Formula, Case, Theory, Shortest bond from adsorbate Ru to surface Ru [Å], Shortest bond from adsorbate C to surface Ru [Å], Ru-C bond length within the adsorbate [Å], Longest C-C bond length within the adsorbate [Å]
Ru(dmbd) adsorbed on Ru(10-15), "dmbd: 2,3-dimethylbutadiene", rev-vdW-DF2, 2.48, 2.16, 2.11, 1.51